DFT results

According to r2SCAN+rVV10, the reaction O-AlMe(OiPr)* + H2O → O-Al(OH)(OiPr)* + CH4 (co-reactant's ligand exchange; following O-H* + AlMe2(OiPr) → O-AlMe(OiPr)* + CH4; the grafted Al is bonded to one O and one OH of the surface) on hydroxylated α-cristobalite SiO2(101) with 4.9 single silanols per nm² (cell cross-section 1.63 nm² parallel to the surface) has a zero-point correction to the activation barrier (from the adsorbed state) of -0.11 eV, a zero-point correction to the transition-state energy (relative to the separated reactants) of -0.01 eV, a zero-point correction to the adsorption energy before reaction of 0.10 eV and a zero-point correction to the reaction energy (from the separated reactants to the separated products) of 0.04 eV.